α-Zn2V2O7 (C2/c) (+0.75% shear strain between [010] and [100]) was studied in optB88-vdW, where its calculated band gap equals 2.5 eV.
Within PBEsol, orthorhombic zirconium germanate (Cmmm) (-0.75% biaxial strain in the (010) plane) is found to have a calculated smallest direct gap of 1.458 eV.
orthorhombic TaW5 (Cmmm) (at 6 GPa) was studied in PBEsol, where its volume equals 16 Å³/atom.
tetragonal magnesia (P42/mnm) was studied in DD-r²SCANH, where its calculated smallest direct gap equals 7.013 eV. In the lab, MgO (Fm-3m) shows a band gap of 7.8 eV (direct).
Within SevenNet-l3i5 (machine-learned potential), BaRh2Sn2 (I4/mmm) is found to have a lowest optical phonon at the zone centre (negative if imaginary) of 36.08 cm⁻¹.
VCrB2 (Amm2) was studied in r²SCAN+rVV10, where its density of states within about 0.2 eV of the Fermi level equals 0.517 states/eV per atom and its mean Fermi velocity equals 3.686 10⁵ m/s.
Within r²SCAN, Al3Cu2Ni (Imma) is found to have a formation energy of -0.3 eV/atom.
orthorhombic Ag2CdPbS2Se2 (Fmm2) was studied in PBEsol+D3, where its density of states within about 0.2 eV of the Fermi level equals 0.167 states/eV per atom.
scheelite-type sodium bismuth tungstate (I-4) was studied in LDA (remark: doubtful: it includes the strain energy of another functional's geometry), where its formation energy equals -2.3 eV/atom.
Within r²SCAN, tetragonal Ba4Hf3PbO12 (P4/mmm) is found to have a volume of 15 Å³/atom.
Within N12, rhombohedral Ni2Ge2STe3 (R3m) is found to have a density of states within about 0.2 eV of the Fermi level of 0.457 states/eV per atom.
Within PBEsol, rhombohedral AlBNAs (R3m) (-2% biaxial strain in the (11-20) plane) is found to have a volume of 12 Å³/atom.
tetragonal Cu2GaAlSe4 (I-4) was studied in r²SCAN, where its density equals 5.159 g/cm³, its mean distance to the nearest neighbour equals 2.412 Å, its lattice constant a equals 5.603 Å, its lattice constant c equals 11.07 Å and its mean distance from the Se site to its 4 nearest neighbours equals 2.416 Å.
Within r²SCAN, orthorhombic YLu3Zr2P6 (Amm2) (-0.75% biaxial strain in the (010) plane) is found to have a lattice constant a of 5.415 Å, a lattice constant b of 5.466 Å, a lattice constant c of 16.22 Å, a density of 6.793 g/cm³, a mean distance to the nearest neighbour of 2.674 Å and a shortest distance from Lu to its first shell of neighbours of 2.681 Å.
orthorhombic LiMg2Hf3Ir6 (Immm) was studied in PET-OMat-S (machine-learned potential), where its lowest optical phonon at the zone centre (negative if imaginary) equals 75.36 cm⁻¹.
Within r²SCAN+SOC, tetragonal Mg4LaSi3 (P4/mmm) is found to have a calculated band gap of 0.0 eV.